Calculated properties

HSE06 band edges on the r2SCAN+rVV10 line-up run on wurtzite AlN(0001) thin film sandwiched between NiAl(110) electrodes under short-circuit conditions, tFE = 8 cation layers, NiAl (CsCl type) strained to match the FE, single domain, abrupt metal/FE interfaces (remark: this method missed its lab check; the electrode is strained by up to 6.0%) finished: EC − EF at the interface that the polarisation points away from = 2.40 eV, conduction-band offset from the electrode Fermi level (P toward the interface) = 2.88 eV, hole Schottky barrier height with polarization pointing away from the interface = 3.29 eV, p-type SBH (polarization into the interface) = 2.81 eV
r2SCAN+rVV10 run on wurtzite-type Al0.67Sc0.33N(0001) capacitor with Si-terminated NiSi2(111) electrodes at zero bias, 8 cation planes thick, ordered alloy with zigzag chains of the rarer cation, fluorite-type NiSi2 strained to fit the film, abrupt single-domain model (remark: the same calculation in HSE06 missed its lab check) finished: EC − EF at the interface that the polarisation points away from = 1.22 eV, conduction-band offset from the electrode Fermi level (P toward the interface) = 1.35 eV, hole Schottky barrier height with polarization pointing away from the interface = 2.08 eV, p-type SBH (polarization into the interface) = 1.95 eV
RPBE on r2SCAN+rVV10 geometries run on short-circuited thin-film capacitor of (001)-oriented P4mm KNbO3 contacted by the SrO planes of two SrIrO3(001) electrodes, tFE = 17 cation layers, NbO2-terminated, cubic perovskite SrIrO3 strained to the FE lattice, sharp interfaces, single domain (remark: the same calculation in HSE06 missed its lab check; sensitive to the k-mesh; carriers spilled into the film in r2SCAN+rVV10, so barriers and fields reflect a pinned band edge, not the interface) finished: EC − EF at the interface that the polarisation points away from = -0.01 eV, conduction-band offset from the electrode Fermi level (P toward the interface) = -0.49 eV, hole Schottky barrier height with polarization pointing away from the interface = 1.64 eV, p-type SBH (polarization into the interface) = 2.13 eV
r2SCAN+rVV10 run on shorted PbZr0.5Ti0.5O3-based FeCAP (P4mm phase, (001) orientation) with Pt(001) electrodes, 17 cation planes thick, ending in (Zr,Ti)O2, ordered alloy, fcc Pt strained to fit the film, abrupt single-domain model (remark: the same calculation in HSE06 missed its lab check) finished: EC − EF at the interface that the polarisation points away from = 1.48 eV, conduction-band offset from the electrode Fermi level (P toward the interface) = 1.06 eV, hole Schottky barrier height with polarization pointing away from the interface = 1.33 eV, p-type SBH (polarization into the interface) = 1.74 eV